First-principles data

formula	case	theory	remark	shortest Ru-Ru distance [Å]	shortest Ru-Cu distance [Å]	Bader charge of the Ru solute [e]	expansion normal to the boundary, relative to the clean one [Å]
Ru impurity at the fcc Cu Σ9 (114)[1-10] symmetric tilt GB	occupying Cu lattice sites, 3.69 solutes per nm²	r2SCAN	a lower structure may exist	2.53	2.67	-0.14	0.07